{"compound": "monoclinic gallium(III) oxide", "system": "titanium incorporated on the gallium sublattice (TiGa), charge 0, spin 1/2, on the Ga site with 6 O at a mean 2.00 Å, about Cs symmetry, nucleus: Ti with 6 O at 1.96 to 2.14 Å, part of the defect and with the most spin", "method": "PBEsol on HSE06 geometries", "remark": "not checked against measurements", "quadrupole coupling constant eQV_zz/h for titanium-47 [MHz]": 19.1}
{"compound": "rutile titania", "space_group": "P4_2/mnm, tetragonal", "system": "molybdenum incorporated on the titanium sublattice (MoTi), charge -1, spin 3/2, about D2h symmetry, nucleus: Ti with 6 O at 1.92 to 2.00 Å, 3.56 Å from the atom with the most spin, mean of 4 alike", "method": "PBEsol on HSE06 geometries", "remark": "not checked against measurements", "quadrupole coupling constant eQV_zz/h for titanium-47 [MHz]": -9.05}
{"compound": "monoclinic zirconium dioxide", "space_group": "P2_1/c, monoclinic", "system": "carbon-titanium pair (CO–TiZr), charge +1, spin 1/2, on the O site with 3 Zr at a mean 2.09 Å, about C1 symmetry, nucleus: Ti with 1 C at 1.97 Å and 6 O at 1.98 to 2.28 Å, part of the defect, 1.97 Å from the atom with the most spin", "method": "HSE06", "remark": "not checked against measurements; this charge is never the stable one; the sign means little, as η is near 1", "quadrupole coupling constant eQV_zz/h for titanium-47 [MHz]": 31.8, "EFG asymmetry parameter η": 0.90}